- cubic Ir in Fm-3m, no. 225, unsupported (100) film with a thickness of 0.77 nm, made, 4 atomic layers thick, top surface covered by an ordered fluorine overlayer at 6.7 atoms nm⁻², T = 300 K, current ∥ [001]: RPBE on rescaled r2SCAN geometries (remark: not checked against measurements) width-normalized ballistic conductance at ΔEF = -0.2 eV 15.3 G₀/nm, width-normalized ballistic conductance at ΔEF = -0.1 eV 15.2 G₀/nm, width-normalized ballistic conductance at ΔEF = +0.1 eV 14.5 G₀/nm, width-normalized ballistic conductance at ΔEF = +0.2 eV 13.3 G₀/nm
- RhAl in Pm-3m, free-standing 0.63 nm thick (110) film, 3 atomic layers, with 8 H atoms/nm² adsorbed in an ordered layer on the top face, 300 K, current along [001]: r2SCAN (remark: not checked against measurements) ballistic conductance per unit width 6.16 G₀/nm, ballistic Landauer conductance per cross-sectional area G/A 0.755 ×10¹⁵ S/m², ballistic conductance per unit area normalised by its bulk value 1.61, σ/σ_bulk (same constant τ) 1.30, ballistic conductance normalised by that of the bare film for the same transport direction 0.910
- tetragonal MoSi2 in I4/mmm, no. 139, unsupported (101) film with a thickness of 0.59 nm, made, 6 atomic planes, both sides ending in Si 0.99 Å above the adjacent Mo plane as cut, ordered O overlayer adsorbed on the upper side at 7.4 atoms nm⁻², current in the [010] direction at 300 K: RPBE on rescaled r2SCAN geometries (remark: not checked against measurements) width-normalized ballistic conductance at ΔEF = -0.2 eV 4.47 G₀/nm, width-normalized ballistic conductance at ΔEF = -0.1 eV 6.13 G₀/nm, width-normalized ballistic conductance at ΔEF = +0.1 eV 4.10 G₀/nm, width-normalized ballistic conductance at ΔEF = +0.2 eV 3.17 G₀/nm
- Ru in P63/mmc, free-standing 1.17 nm thick (10-10) film, 10 atomic layers, both faces Ru-terminated and cut 0.78 Å above the next layer, with 8.7 N atoms/nm² adsorbed in an ordered layer on the top face, 300 K, current along [1-210]: r2SCAN (remark: not checked against measurements; magnetic here, unlike the bulk, perhaps spuriously; functionals differ widely on its moments) ballistic conductance per unit width 17.8 G₀/nm, ballistic Landauer conductance per cross-sectional area G/A 1.17 ×10¹⁵ S/m², ballistic conductance per unit area normalised by its bulk value 0.805, σ/σ_bulk (same constant τ) 0.585, G↑/(G↑ + G↓) in the ballistic limit (↑ = majority spin) 51 %, ballistic conductance normalised by that of the bare film for the same transport direction 0.854
- cubic CoSi2 in Fm-3m, no. 225, unsupported (111) film with a thickness of 3.07 nm, made, 30-atomic-layer slab, both surfaces Si-terminated, unrelaxed spacing of 0.77 Å to the subsurface Co layer, T = 300 K, transport along [10-1]: r2SCAN (remark: not checked against measurements) ballistic conductance per unit width 30.0 G₀/nm, ballistic Landauer conductance per cross-sectional area G/A 0.757 ×10¹⁵ S/m², ballistic conductance per unit area normalised by its bulk value 0.947, σ/σ_bulk (same constant τ) 0.784
- cubic Rh in Fm-3m, no. 225, unsupported (100) film with a thickness of 1.14 nm, made, 6 atomic layers thick, top surface covered by an ordered fluorine overlayer at 6.9 atoms nm⁻², T = 300 K, current ∥ [011]: PBEsol on rescaled r2SCAN geometries (remark: not checked against measurements) ballistic conductance per unit width 18.8 G₀/nm, ballistic Landauer conductance per cross-sectional area G/A 1.29 ×10¹⁵ S/m², ballistic conductance per unit area normalised by its bulk value 0.553, σ/σ_bulk (same constant τ) 0.380, ballistic conductance normalised by that of the bare film for the same transport direction 0.687
- orthorhombic TiSi2 in Fddd, no. 70, unsupported (001) film with a thickness of 0.64 nm, made, a shortest and c longest, 3 atomic planes, 5.1 ordered H adatoms per nm² on the top side, I ∥ [1-10] at 300 K: r2SCAN (remark: not checked against measurements) width-normalized ballistic conductance at ΔEF = -0.2 eV 3.57 G₀/nm, width-normalized ballistic conductance at ΔEF = -0.1 eV 3.07 G₀/nm, width-normalized ballistic conductance at ΔEF = +0.1 eV 3.23 G₀/nm, width-normalized ballistic conductance at ΔEF = +0.2 eV 4.34 G₀/nm
- cubic Al3Sc in Pm-3m, no. 221, unsupported (100) film with a thickness of 0.61 nm, made, 3 atomic layers, Al-terminated on both sides, ordered Cl adlayer of 6 atoms/nm² on the top surface, T = 300 K, transport along [011]: r2SCAN (remark: not checked against measurements) ballistic conductance per unit width 4.62 G₀/nm, ballistic Landauer conductance per cross-sectional area G/A 0.584 ×10¹⁵ S/m², ballistic conductance per unit area normalised by its bulk value 1.02, σ/σ_bulk (same constant τ) 0.874, ballistic conductance normalised by that of the bare film for the same transport direction 0.850
- cubic IrAl in Pm-3m, no. 221, unsupported (110) film with a thickness of 0.64 nm, made, 3 atomic layers thick, top surface covered by an ordered chlorine overlayer at 7.9 atoms nm⁻², T = 300 K, current ∥ [001]: r2SCAN (remark: not checked against measurements; the adsorbed atoms are so close that they probably repel and overlap) ballistic conductance per unit width 7.07 G₀/nm, ballistic Landauer conductance per cross-sectional area G/A 0.863 ×10¹⁵ S/m², ballistic conductance per unit area normalised by its bulk value 2.67, σ/σ_bulk (same constant τ) 2.38, ballistic conductance normalised by that of the bare film for the same transport direction 0.807
- tetragonal CuAl2 in I4/mcm, no. 140, unsupported (101) film with a thickness of 0.75 nm, made, 12 atomic planes, both sides ending in Al 0.34 Å above the adjacent Cu plane as cut, ordered H overlayer adsorbed on the upper side at 4.3 atoms nm⁻², current in the [1-1-1] direction at 300 K: PBEsol on rescaled r2SCAN geometries (remark: not checked against measurements) ballistic conductance per unit width 4.90 G₀/nm, ballistic Landauer conductance per cross-sectional area G/A 0.506 ×10¹⁵ S/m², ballistic conductance per unit area normalised by its bulk value 0.515, σ/σ_bulk (same constant τ) 0.282, ballistic conductance normalised by that of the bare film for the same transport direction 0.758
- cubic Cu in Fm-3m, no. 225, unsupported (111) film with a thickness of 3.1 nm, made, 15 atomic layers thick, top surface covered by an ordered nitrogen overlayer at 9 atoms nm⁻², T = 300 K, current ∥ [10-1]: PBEsol on rescaled r2SCAN geometries (remark: not checked against measurements) ballistic conductance per unit width 33.2 G₀/nm, ballistic Landauer conductance per cross-sectional area G/A 0.833 ×10¹⁵ S/m², ballistic conductance per unit area normalised by its bulk value 0.704, σ/σ_bulk (same constant τ) 0.535, ballistic conductance normalised by that of the bare film for the same transport direction 0.708
- cubic RuAl in Pm-3m, no. 221, unsupported (110) film with a thickness of 1.48 nm, made, [1-10] transport, 7 ML slab, 300 K: r2SCAN (remark: not checked against measurements; magnetic here, unlike the bulk, perhaps spuriously; functionals differ widely on its moments) ballistic conductance per unit width 16.7 G₀/nm, ballistic Landauer conductance per cross-sectional area G/A 0.878 ×10¹⁵ S/m², ballistic conductance per unit area normalised by its bulk value 0.645, σ/σ_bulk (same constant τ) 0.539, G↑/(G↑ + G↓) in the ballistic limit (↑ = majority spin) 48 %
- cubic Mo in Im-3m, no. 229, unsupported (111) film with a thickness of 0.73 nm, made, 8 atomic layers thick, top surface covered by an ordered hydrogen overlayer at 5.8 atoms nm⁻², T = 300 K, current ∥ [10-1]: RPBE on rescaled r2SCAN geometries (remark: not checked against measurements) width-normalized ballistic conductance at ΔEF = -0.2 eV 5.77 G₀/nm, width-normalized ballistic conductance at ΔEF = -0.1 eV 5.57 G₀/nm, width-normalized ballistic conductance at ΔEF = +0.1 eV 4.84 G₀/nm, width-normalized ballistic conductance at ΔEF = +0.2 eV 4.04 G₀/nm
- NiAl in Pm-3m, free-standing 1.21 nm thick (110) film, 6 atomic layers, with 8.6 H atoms/nm² adsorbed in an ordered layer on the top face, 300 K, current along [001]: RPBE on rescaled r2SCAN geometries (remark: not checked against measurements) ballistic conductance per unit width 12.4 G₀/nm, ballistic Landauer conductance per cross-sectional area G/A 0.776 ×10¹⁵ S/m², ballistic conductance per unit area normalised by its bulk value 0.804, σ/σ_bulk (same constant τ) 0.610, ballistic conductance normalised by that of the bare film for the same transport direction 0.797
- hexagonal MoP in P-6m2, no. 187, unsupported (0001) film with a thickness of 0.8 nm, made, 5 atomic layers, Mo-terminated on both sides, ordered O adlayer of 5.5 atoms/nm² on the top surface, T = 300 K, transport along [11-20]: r2SCAN (remark: not checked against measurements) width-normalized ballistic conductance at ΔEF = -0.2 eV 7.49 G₀/nm, width-normalized ballistic conductance at ΔEF = -0.1 eV 7.24 G₀/nm, width-normalized ballistic conductance at ΔEF = +0.1 eV 4.21 G₀/nm, width-normalized ballistic conductance at ΔEF = +0.2 eV 4.02 G₀/nm
- orthorhombic NiSi in Pnma, no. 62, unsupported (010) film with a thickness of 1.84 nm, made, [001] transport, 11 ML slab, 300 K: r2SCAN (remark: not checked against measurements) width-normalized ballistic conductance at ΔEF = -0.2 eV 10.1 G₀/nm, width-normalized ballistic conductance at ΔEF = -0.1 eV 10.2 G₀/nm, width-normalized ballistic conductance at ΔEF = +0.1 eV 9.81 G₀/nm, width-normalized ballistic conductance at ΔEF = +0.2 eV 9.98 G₀/nm
- NbAs in I41md, free-standing 1.13 nm thick (112) film, 10 atomic layers, unlike faces with the top one Nb-terminated, 300 K, current along [1-10]: PBEsol on rescaled r2SCAN geometries (remark: not checked against measurements; functionals differ widely on its moments) width-normalized ballistic conductance at ΔEF = -0.2 eV 2.96 G₀/nm, width-normalized ballistic conductance at ΔEF = -0.1 eV 3.92 G₀/nm, width-normalized ballistic conductance at ΔEF = +0.1 eV 3.02 G₀/nm, width-normalized ballistic conductance at ΔEF = +0.2 eV 2.88 G₀/nm
- RuSi in Pm-3m, free-standing 0.73 nm thick (100) film, 5 atomic layers, both faces Si-terminated, 300 K, current along [011]: PBEsol on rescaled r2SCAN geometries (remark: not checked against measurements) ballistic conductance per unit width 8.24 G₀/nm, ballistic Landauer conductance per cross-sectional area G/A 0.877 ×10¹⁵ S/m², ballistic conductance per unit area normalised by its bulk value 1.94, σ/σ_bulk (same constant τ) 0.820, G↑/(G↑ + G↓) in the ballistic limit (↑ = majority spin) 47 %
- tetragonal TaP in I4_1md, no. 109, unsupported (100) film with a thickness of 0.66 nm, made, [010] transport, 4 ML slab, 300 K: PBEsol + non-self-consistent spin-orbit coupling on rescaled r2SCAN geometries (remark: not checked against measurements) ballistic conductance per unit width 3.12 G₀/nm, ballistic Landauer conductance per cross-sectional area G/A 0.366 ×10¹⁵ S/m², ballistic conductance per unit area normalised by its bulk value 10.2, σ/σ_bulk (same constant τ) 6.72
- cubic Ag in Fm-3m, no. 225, unsupported (110) film with a thickness of 3.05 nm, made, [001] transport, 21 ML slab, 300 K: PBEsol + non-self-consistent spin-orbit coupling on rescaled r2SCAN geometries (remark: not checked against measurements) ballistic conductance per unit width 29.7 G₀/nm, ballistic Landauer conductance per cross-sectional area G/A 0.765 ×10¹⁵ S/m², ballistic conductance per unit area normalised by its bulk value 0.879, σ/σ_bulk (same constant τ) 0.771
- orthorhombic Ni2Si in Pnma, no. 62, unsupported (001) film with a thickness of 0.35 nm, made, 6-atomic-layer slab, both surfaces Ni-terminated, unrelaxed spacing of 0.64 Å to the subsurface Si layer, T = 300 K, transport along [100]: PBEsol on rescaled r2SCAN geometries (remark: not checked against measurements) width-normalized ballistic conductance at ΔEF = -0.2 eV 3.42 G₀/nm, width-normalized ballistic conductance at ΔEF = -0.1 eV 3.59 G₀/nm, width-normalized ballistic conductance at ΔEF = +0.1 eV 2.52 G₀/nm, width-normalized ballistic conductance at ΔEF = +0.2 eV 2.42 G₀/nm
- cubic CoSi in P2_13, no. 198, unsupported (100) film with a thickness of 1.1 nm, made, 20 atomic planes, top and bottom Co/Si-terminated and truncated 0.87 Å above the next Co/Si plane, ordered H adatoms on the top face at a coverage of 5.2 nm⁻², 300 K, in-plane transport along the less conducting <100> axis: PBEsol on rescaled r2SCAN geometries (remark: not checked against measurements; functionals differ widely on its moments) width-normalized ballistic conductance at ΔEF = -0.2 eV 3.81 G₀/nm, width-normalized ballistic conductance at ΔEF = -0.1 eV 2.82 G₀/nm, width-normalized ballistic conductance at ΔEF = +0.1 eV 3.46 G₀/nm, width-normalized ballistic conductance at ΔEF = +0.2 eV 2.91 G₀/nm
- Ta in Im-3m, free-standing 3.04 nm thick (110) film, 13 atomic layers, 300 K, current along [1-1-1]: RPBE on rescaled r2SCAN geometries (remark: not checked against measurements; a lower magnetic state may have been missed) width-normalized ballistic conductance at ΔEF = -0.2 eV 60.2 G₀/nm, width-normalized ballistic conductance at ΔEF = -0.1 eV 57.8 G₀/nm, width-normalized ballistic conductance at ΔEF = +0.1 eV 51.2 G₀/nm, width-normalized ballistic conductance at ΔEF = +0.2 eV 48.8 G₀/nm
- cubic TiN in Fm-3m, no. 225, unsupported (111) film with a thickness of 0.37 nm, made, 3 atomic planes, both outermost planes Ti, [10-1] transport at 300 K: r2SCAN (remark: not checked against measurements; magnetic here, unlike the bulk, perhaps spuriously) ballistic conductance per unit width 5.61 G₀/nm, ballistic Landauer conductance per cross-sectional area G/A 1.18 ×10¹⁵ S/m², ballistic conductance per unit area normalised by its bulk value 0.943, σ/σ_bulk (same constant τ) 0.365, proportion of the ballistic conductance G_bal in the spin channel with the higher transmission 50 %